First-principles data

## LaAgO3 [Pbcm]
r2SCAN meta-GGA results
Ag-site V_zz: 1.49 ×10²¹ V/m²
EFG asymmetry (Ag): 0.38
La-site V_zz: -4.85 ×10²¹ V/m²
EFG asymmetry (La): 0.76
La quadrupolar coupling magnitude: 24.1 MHz
max. NQR freq. (La): 4.86 MHz